h-BN [P63/mmc], Be on B's site next to C on N's site, at the measured lattice, charge +1, spin 1/2, about Cs symmetry, nucleus: N with 2 B at 1.46 Å and 1 Be at 1.67 Å, with the most spin, mean of 2 alike / r²SCAN on HSE06 geometries (remark: in a test radical the isotropic part was over 25% off the all-electron value) / isotropic ¹⁴N hyperfine coupling a: 37.4 MHz / axial ¹⁴N hyperfine coupling b (A∥ = a + 2b): 21.8 MHz
wurtzite aluminium nitride [P6<sub>3</sub>mc], defect pair of an Al vacancy and a Hf-on-Al substitution, charge +1, spin 3/2, about Cs symmetry, nucleus: N with 3 Al at 1.89 to 1.94 Å, 3.54 Å from the atom with the most spin / DD-PBE0 on HSE06 geometries (remark: the ground state is unsure) / isotropic ¹⁴N hyperfine coupling a: 9.47 MHz / axial ¹⁴N hyperfine coupling b (A∥ = a + 2b): 12.2 MHz / quadrupole coupling eQVzz/h of ¹⁴N: 5.21 MHz / net spin on the atom (in its Voronoi cell): 0.809 electrons
wurtzite gallium(III) nitride, defect pair of a Li-on-Ga substitution and a Ge-on-Ga substitution, charge 0, spin 1/2, about Cs symmetry, nucleus: N with 3 Ga at 1.94 Å, with the most spin / PBEsol on HSE06 geometries / isotropic ¹⁴N hyperfine coupling a: 16.6 MHz / axial ¹⁴N hyperfine coupling b (A∥ = a + 2b): 24.6 MHz / quadrupole coupling eQVzz/h of ¹⁴N: 2.11 MHz / net spin on the atom (in its Voronoi cell): 0.534 electrons
β-Si3N4 [P63/m], Hg on Si's site, charge -1, spin 1/2, about Cs symmetry, nucleus: N with 2 Si at 1.65 to 1.66 Å and 1 Hg at 2.07 Å, 3.39 Å from the atom with the most spin, mean of 2 alike / HSE06 / isotropic ¹⁴N hyperfine coupling a: 2.55 MHz / axial ¹⁴N hyperfine coupling b (A∥ = a + 2b): 3.21 MHz / quadrupole coupling eQVzz/h of ¹⁴N: -1.74 MHz / field-gradient asymmetry η: 0.48 / net spin on the atom (in its Voronoi cell): 0.054 electrons / net s spin on the atom (in its PAW sphere): 0.002 electrons